Task: estimate the r2SCAN+rVV10 result for the (10-11) surface of BiPtBa (P-6m2, No. 187).
Answer: surface energy 0.71 J/m²

Task: estimate the r²SCAN result for the (011) surface of ScCuZn (Amm2).
Answer: surface energy 1.44 J/m²

Task: estimate the r²SCAN result for the (010) surface of Cu2GeTeS2 (Cc).
Answer: surface energy 0.32 J/m²

Q: What does r²SCAN give for the (001) surface of Ga7CuAs6Te2 (P-4m2, No. 115)?
A: The surface energy is 0.44 J/m².

Task: estimate the r²SCAN result for the (100) surface of Sc3AuN (Pm-3m).
Answer: surface energy 1.35 J/m²

Q: What does r2SCAN+rVV10 give for the (211) surface of BiCu2O4 (I41/a) (remark: may be polar)?
A: The surface energy is 1.07 J/m².

Q: What does r²SCAN give for the (01-18) surface of ordered Hf0.75Ti0.25N (R-3m, No. 166)?
A: The surface energy is 1.59 J/m².

Task: estimate the r²SCAN result for the (321) surface of Ir4Na3Ge4 (I-43m, No. 217).
Answer: surface energy 1.20 J/m²

Task: estimate the r2SCAN+rVV10 result for the (11-20) surface of SrGaSnH (P3m1).
Answer: surface energy 0.91 J/m²

Task: estimate the r2SCAN+U+rVV10 result for the (101) surface of α-TeO2 (P41212).
Answer: surface energy 0.53 J/m²

Task: estimate the r²SCAN result for the (100) surface of Pd5HgP (P4/mmm).
Answer: surface energy 1.38 J/m²

Q: What does PBEsol give for the (114) surface of NbHfGe (I4/mmm, No. 139)?
A: The surface energy is 2.26 J/m².